DFT results

Compound & Symmetry & System & Method & Remark & Result \\
\hline
cubic uranium trisilicide & Pm-3m, #221 & (211) face & DFT (r2SCAN) & - & surface energy 1.47 J/m2 \\
Ta5Al3B & P63/mcm & (10-10) surface & DFT (r2SCAN) & - & surface energy 2.32 J/m2 \\
monoclinic La₂MgGeO₆ & P2₁/c, #14 & temperature: 300 & Boltzmann equation in r²SCAN & - & mean lattice thermal conductivity at 300 K by the Boltzmann equation in r2SCAN 3.55 W/(m K); lattice thermal conductivity in r2SCAN at 300 K in the worst direction 2.82 W/(m K); ratio of the best direction's lattice thermal conductivity to the worst's at 300 K by the Boltzmann equation in r2SCAN 1.40; mean width of the phonons, as a share of their frequency, at 300 K by the Boltzmann equation in r2SCAN 2.69 %; share of the lattice thermal conductivity that is tunnelling between modes at 300 K by the Boltzmann equation in r2SCAN 13.63 % \\
In2MoO6 & P42/mnm & temperature: 300 & Boltzmann equation in the hybrid HSE06 & - & mean lattice thermal conductivity at 300 K by the Boltzmann equation in HSE06 5.85 W/(m K); lattice thermal conductivity in its worst direction at 300 K by the Boltzmann equation in HSE06 5.57 W/(m K); ratio of the best direction's lattice thermal conductivity to the worst's at 300 K by the Boltzmann equation in HSE06 1.08; mean width of the phonons, as a share of their frequency, at 300 K by the Boltzmann equation in HSE06 4.59 %; share of the lattice thermal conductivity that is tunnelling between modes at 300 K by the Boltzmann equation in HSE06 11.80 % \\
orthorhombic Dy₂(CN₂)NCl & Cmmm, #65 & - & r²SCAN+rVV10 & - & volume 15.4 Å³/atom \\
rock-salt barium polonide & - & wavelength: 500, thickness: 2000, diameter: 50, bias: 3, gap: HSE06, bands: semilocal & AMSET (on r²SCAN's bands) & - & mobility of electrons in the photodiode 33.6 cm²/(V s); mobility of holes in the photodiode 32.9 cm²/(V s) \\
tetragonal ordered CdSn₀.₅Si₀.₅As₂ & I-4, #82 & - & strained cells' stresses (r²SCAN+rVV10) & - & longitudinal modulus, as AMSET was given it 103 GPa \\
orthorhombic CaPd₂Si & Pnma, #62 & - & DFT (r2SCAN) & - & highest vibration at Γ, without the longitudinal shift 338 cm⁻¹; lowest optical vibration 43 cm⁻¹; frequency of Ca in step with its own copies 190.1 cm⁻¹ \\
hexagonal Sc₃Ni₂In₃ & P-62m, #189 & (10-11) face, nonmagnetic calculation & DFT (r2SCAN) & - & surface energy 1.36 J/m2 \\
wurtzite lithium chloride & - & - & r²SCAN, without spin-orbit coupling, over all directions & - & electron effective mass 0.53 m_e \\
tetragonal CoRu₆Si & P4/mmm, #123 & - & DFT (r2SCAN) & - & volume 13.1 Å³/atom \\
Sc5Al4 & P63/mcm & - & DFT (r2SCAN) & the magnetic order is undecided & largest atomic moment 0.11 μB; magnetisation 0.04 T; size of the spin polarisation at Fermi level 10 %; lead of parallel spins over the best other order 0.0 meV per magnetic atom \\
orthorhombic MgZn₂Te₃ & Imm2, #44 & temperature: 300, mass of: Te, mass: 79.0 & Boltzmann equation in r²SCAN+rVV10, with Te's mass set to 79 & - & mean lattice thermal conductivity at 300 K by the Boltzmann equation in r2SCAN, with one element's mass changed 10.49 W/(m K); lattice thermal conductivity in its best direction at 300 K by the Boltzmann equation in r2SCAN, with one element's mass changed 11.27 W/(m K); lattice thermal conductivity in its worst direction at 300 K by the Boltzmann equation in r2SCAN, with one element's mass changed 10.06 W/(m K); ratio of the best direction's lattice thermal conductivity to the worst's at 300 K by the Boltzmann equation in r2SCAN, with one element's mass changed 1.12; mean lattice thermal conductivity with one isotope of each element at 300 K by the Boltzmann equation in r2SCAN, with one element's mass changed 10.78 W/(m K); mean width of the phonons, as a share of their frequency, at 300 K by the Boltzmann equation in r2SCAN, with one element's mass changed 1.13 % \\
rhombohedral LiGe₃SbTe₅ & R3m, #160 & - & DFT (r2SCAN) & - & density 5.82 g/cm³; energy above competing phases 50 meV/atom; cohesive energy 2.92 eV/atom \\
monoclinic Co₆(P₃O₁₀)(P₂O₇)₂ & P2₁/m, #11 & - & r²SCAN+U & the magnetic order is undecided & largest atomic moment 2.77 μB; magnetisation 0.00 T; size of the spin polarisation at Fermi level 0.00 %; lead of parallel spins over the best other order -1 meV per magnetic atom \\
monoclinic Mn₃(SeO₃)₄ & P2₁/c, #14 & - & r²SCAN+U & - & volume 12.7 Å³/atom \\